First-principles data

Cd2Ge2As3P in No. 5
functional: HSE06 + SOC
undoped Seebeck coefficient (best conducting, 600 K): -420 μV/K
undoped Seebeck coefficient (best conducting, 900 K): -310 μV/K
undoped Seebeck coefficient (second, 600 K): -504 μV/K
undoped Seebeck coefficient (second, 900 K): -327 μV/K
undoped Seebeck coefficient (third, 600 K): -498 μV/K
undoped Seebeck coefficient (third, 900 K): -327 μV/K